First-principles data

Task: estimate the r2SCAN+D3 result for amorphous Ge20Si20Ga15S45 (remark: a learned potential made the glass).
Answer: ΔE_form -0.333 eV/atom

Task: estimate the r2SCAN+D3 result for a-Ga₁₃Ge₁₉S₆₈ (at.%) (remark: a learned potential made the glass).
Answer: ΔE_form -0.348 eV/atom

Q: What does r2SCAN+D3 give for a-Ge₁₅Si₂₀As₂₅S₄₀ (at.%) (remark: a learned potential made the glass)?
A: The ΔE_form is -0.272 eV/atom.

Task: estimate the r2SCAN+D3 result for a-Ga₁₀Ge₁₁.₅Sb₂₄S₅₄.₅ (at.%) (remark: a learned potential made the glass).
Answer: ΔE_form -0.317 eV/atom

Q: What does r2SCAN+D3 give for a-Ge₁₁.₅As₂₄Se₃₆.₈S₂₇.₇ (at.%) (remark: a learned potential made the glass)?
A: The ΔE_form is -0.114 eV/atom.

Task: estimate the r2SCAN result for a-(SiO₂)₀.₇₄(SrO)₀.₂₆ (remark: a learned potential made the glass).
Answer: ΔE_form -3.018 eV/atom

Task: estimate the r2SCAN result for a-(SiO₂)₀.₆₆₂(Al₂O₃)₀.₂₇₁(Y₂O₃)₀.₀₆₇ (remark: a learned potential made the glass).
Answer: ΔE_form -3.072 eV/atom

Q: What does r2SCAN+D3 give for a-Ge₂₂Si₁₉Te₅₉ (at.%) (remark: a learned potential made the glass)?
A: The ΔE_form is 0.0393 eV/atom.